{"formula": "triclinic Rb₂B₁₀O₁₄(OH)₄·H₂O", "sg": "P1̄", "xc": "DFT (r2SCAN)", "electron effective mass along a direction 14° from [100] [m0]": 0.53, "conduction-band effective mass at 14° to the b direction [m0]": 0.56, "electron effective mass at 5° from c* [m0]": 0.64}
{"formula": "orthorhombic FrLaSe₃Zn", "sg": "Cmcm", "xc": "r²SCAN+rVV10", "a-axis electron effective mass [m0]": 0.25, "m_e* along c [m0]": 0.33, "m_e*[010] [m0]": 0.56}
{"formula": "monoclinic Cs₂F₈Ru", "sg": "C2/m", "xc": "DFT (r2SCAN)", "m_e* along c [m0]": 48}
{"formula": "rhombohedral ErO₆RhSr₃", "sg": "R3̄c", "xc": "DFT (r2SCAN)", "m_e* (∥ ab) [m0]": 6.6, "m_e* along c [m0]": 4.3}
{"formula": "NdHO", "sg": "P4/nmm", "xc": "DFT (r2SCAN)", "m_e* (∥ ab) [m0]": 0.50, "m_e* along c [m0]": 0.61}
{"formula": "BaHgPaBr6", "sg": "P-31c", "xc": "r²SCAN+rVV10", "m_e* (∥ ab) [m0]": 26}
{"formula": "Ga2SbAs", "sg": "I-42d", "xc": "r²SCAN+rVV10", "m_e* (∥ ab) [m0]": 0.047, "m_e* along c [m0]": 0.045}
{"formula": "α-Cl₃Tc", "xc": "r²SCAN+rVV10", "m_e* along c [m0]": 43}
{"formula": "monoclinic CsGePuSe₃", "sg": "P2₁/m", "xc": "r²SCAN+rVV10", "m_e*[010] [m0]": 0.17, "a-axis electron effective mass [m0]": 2.5, "m_e* (⊥ ab) [m0]": 22}
{"formula": "orthorhombic EuMnO₃Rb", "sg": "Cmcm", "xc": "r²SCAN+U", "m_e* along c [m0]": 5.5, "a-axis electron effective mass [m0]": 20}
{"formula": "tetragonal Li₁₂Na₃O₁₆RbSi₄", "sg": "I4/m", "xc": "DFT (r2SCAN)", "m_e* (∥ ab) [m0]": 0.55, "m_e* along c [m0]": 0.58}
{"formula": "rhombohedral Br₆InKTl₂", "sg": "R3̄", "xc": "r²SCAN+rVV10", "m_e* (∥ ab) [m0]": 4.0, "m_e* along c [m0]": 1.1}
{"formula": "orthorhombic CO₅Tb₂", "sg": "Cmcm", "xc": "DFT (r2SCAN)", "a-axis electron effective mass [m0]": 0.83, "m_e*[010] [m0]": 0.87, "m_e* along c [m0]": 2.4}
{"formula": "tetragonal CdCuF₆Rh", "sg": "P4₂nm", "xc": "DFT (r2SCAN)", "m_e* (∥ ab) [m0]": 1.3, "m_e* along c [m0]": 34}
{"formula": "rhombohedral AlCr₃Mn₂Se₈", "sg": "R3̄m", "xc": "DFT (r2SCAN)", "m_e* (∥ ab) [m0]": 0.69, "m_e* along c [m0]": 0.41}
{"formula": "alpha-FeMoO₄", "sg": "C2/m", "xc": "r²SCAN+U", "electron effective mass along a direction 8° from [100] [m0]": 3.7, "electron effective mass at 8° from c* [m0]": 7.6, "m_e*[010] [m0]": 14}